Calculated properties

r²SCAN predicts that La3Ni4In2 (space group C2/m) (remark: metallic, and in good metals electrons carry most of the heat) has a bulk over shear modulus of 3.61, a longitudinal sound speed of 3.74 km/s, a transverse sound speed of 1.68 km/s, a mean sound speed of 1.90 km/s, a Debye temperature of 203 K and a minimum lattice thermal conductivity of 0.51 W/(m K). r2SCAN+rVV10 gives Sr3AlO (space group Pm-3m) a volume of 27.3 Å³/atom. r²SCAN predicts that Li5Pd6Ge (space group Cmmm) has a plasma frequency of 4.96 eV, a rms Fermi velocity of 7.73 ×10⁵ m/s, a resistivity times mean free path of 16.5 ×10⁻¹⁶ Ω m², a lowest plasma frequency of 4.64 eV, a highest plasma frequency of 5.33 eV and a resistivity times mean free path along best axis of 14.9 ×10⁻¹⁶ Ω m². r²SCAN predicts that Sc3ZrNi (space group C2/m) has a plasma frequency of 2.49 eV, a rms Fermi velocity of 2.14 ×10⁵ m/s, a resistivity times mean free path of 18.3 ×10⁻¹⁶ Ω m², a lowest plasma frequency of 1.93 eV, a highest plasma frequency of 3.14 eV and a resistivity times mean free path along best axis of 12.2 ×10⁻¹⁶ Ω m².